Calculated properties

## Ni6SnSe2 (space group Cm), tin-site bismuth, site fraction 1/4
HISS results
DOS near EF (about ±0.4 eV): 0.379 states/eV per atom

## CrB4 (space group Immm)
HSE06 hybrid DFT results
DOS near EF (about ±0.4 eV): 0.077 states/eV per atom
Hill-averaged shear modulus GH: 286.5 GPa
E_Hill: 652.4 GPa
Poisson's ratio (Voigt–Reuss–Hill average): 0.139
longitudinal sound velocity vl (polycrystalline): 12.50 km/s
transverse sound velocity vt of the polycrystalline aggregate: 8.095 km/s

## Sc3HfCu2 (space group P4/mmm), neutral vacant scandium site (8-fold site), supercell of 24 atoms
GGA-PBEsol results
DOS near EF (about ±0.4 eV): 0.981 states/eV per atom

## CoIn6 (space group P4/mmm), indium-site gallium (site 1 of 3), site fraction 1/24
r²SCAN+SOC results
DOS near EF (about ±0.4 eV): 0.565 states/eV per atom